Simulation summary

We ran rev-vdW-DF2 on CuHfSiAs [P4/nmm, tetragonal] and found that its magnetic moment per atom is 0.00 μB per atom.

We ran r²SCAN on PaYO4 [I41/amd, tetragonal] and found that its magnetic moment per atom is 0.00 μB per atom.

When PdCaSr3 [Cm, monoclinic] is calculated with r²SCAN, the magnetic moment per atom is 0.00 μB per atom.

When stannite copper zinc silicon sulfide is calculated with HSE, the magnetic moment per atom is 0.00 μB per atom.